trigonal Al$_2$LaSrSi$_2$ (P$\bar{3}$m1)
functional: DFT (PBEsol)
elastic constant C$_{33}$: 82.65 GPa
elastic constant C$_{44}$: 52.99 GPa
intraband plasma frequency ω$_p$ (isotropic average): 3.242 eV
c-axis unscreened plasma energy: 2.802 eV
(ρλ)_avg over directions: 22.57 10⁻¹⁶ Ω m²
ρ$_{0λ}$ within the basal plane: 19.56 10⁻¹⁶ Ω m²

tetragonal Mg$_4$SSe$_2$Te (P$\bar{4}$m2)
functional: DFT (PBEsol)
elastic constant C$_{33}$: 51.92 GPa
elastic constant C$_{44}$: 20.21 GPa
ν$_H$: 0.363
longitudinal sound speed in the polycrystalline material: 4.520 km/s
v$_t$ (polycrystal): 2.098 km/s
elastic Debye temperature θ$_D$: 235.1 K

tetragonal Sc$_2$Pd$_2$PBiO$_2$ (P4mm)
functional: DFT (PBEsol)
elastic constant C$_{33}$: 86.68 GPa
elastic constant C$_{44}$: 0.79 GPa
ν$_H$: 0.430

tetragonal Zn$_2$GeSiP$_4$ (I$\bar{4}$)
functional: DFT-LDA
elastic constant C$_{33}$: 144.4 GPa
elastic constant C$_{44}$: 73.68 GPa
ν$_H$: 0.245
longitudinal sound speed in the polycrystalline material: 6.561 km/s
v$_t$ (polycrystal): 3.814 km/s
elastic Debye temperature θ$_D$: 474.4 K

hexagonal RhTiSi (P6$_3$/mmc)
functional: HSE06 hybrid DFT
elastic constant C$_{33}$: 285.6 GPa
elastic constant C$_{44}$: 43.17 GPa
ν$_H$: 0.350
longitudinal sound speed in the polycrystalline material: 6.494 km/s
v$_t$ (polycrystal): 3.116 km/s
elastic Debye temperature θ$_D$: 435.2 K

tetragonal ZrOTe (P4/nmm)
functional: DFT (PBEsol)
elastic constant C$_{33}$: 36.52 GPa
elastic constant C$_{44}$: 17.45 GPa
ν$_H$: 0.218

rhombohedral In$_3$N$_2$ (R$\bar{3}$m)
functional: rVV10
elastic constant C$_{33}$: 169.6 GPa
elastic constant C$_{44}$: 30.50 GPa
ν$_H$: 0.286

tetragonal SrPt$_2$GeAl (I$\bar{4}$m2)
functional: HSE03
elastic constant C$_{33}$: 129.9 GPa
elastic constant C$_{44}$: 38.83 GPa
ν$_H$: 0.368
longitudinal sound speed in the polycrystalline material: 3.720 km/s
v$_t$ (polycrystal): 1.701 km/s
elastic Debye temperature θ$_D$: 210.1 K